Computed values

Task: estimate the PBEsol result for AlSe<sub>3</sub>Y [R32] (-3% biaxial strain parallel to (0001)).
Answer: strain normal to the (0001) plane 3.153 %

Task: estimate the PBEsol result for N<sub>2</sub>NbZr [P4/mmm] (-1.5% biaxial strain parallel to (001)).
Answer: strain normal to the (001) plane 0.605 %

Q: What does SevenNet-0 (machine-learned potential) give for HfN [Fm-3m] (in the TiN lattice) (remark: without LO-TO splitting)?
A: The highest zone-center phonon is 587 cm-1.

Task: estimate the PBEsol result for BaSrZr2O6 [Amm2] (-1.2% uniaxial strain along [001]) (remark: doubtful).
Answer: hole mass (harmonic mean over directions) 1.269 m_e

Task: estimate the PBE result for AgC<sub>12</sub>Li [P6/mmm].
Answer: volume 13.2 Å³/atom

Q: What does PBEsol give for BiCdFSr [P4/nmm]?
A: The electron effective mass is 0.07 m_e.

Task: estimate the r2SCAN result for PbHg2SeTe2 [Imm2].
Answer: density 7.023 g/cm³, mean distance to the nearest neighbour 2.827 Å, lattice constant a 4.618 Å, lattice constant b 4.757 Å, lattice constant c 20.29 Å and mean distance from the Hg site to its 4 nearest neighbours 2.819 Å

Q: What does LDA give for AlAuLa<sub>2</sub>Se<sub>5</sub> [P3m1] (remark: doubtful: it includes the strain energy of another functional's geometry)?
A: The formation energy is -1.07 eV/atom.